DFT results

Compound & Space group & Case & Functional & Remark & Emission peak if radiative (electron capture at charge +1) [eV] \\
\hline
YAG (Y3Al5O12) & Ia-3d & Ir on Al's site, on the 16a site with 6 O neighbours at a mean 1.92 Å & r2SCAN with HSE06 band edges & such peaks were too low in GaN & 2.65 \\